Simulation summary

crystal; symmetry; case; functional; remark; result
Cd8Te7Se; F-43m; Se vacancy; DD-RSH-CAM; further charges may be stable; "(0/2+) defect level above the top of the valence band 1.16 eV; (0/2+) defect level below the bottom of the conduction band 0.62 eV"
KCuZrSe3; No. 63; Al at the Zr position, growth conditions giving the lowest defect formation energy; r2SCAN with HSE06 band edges; -; formation energy for EF in the middle of the band gap 0.64 eV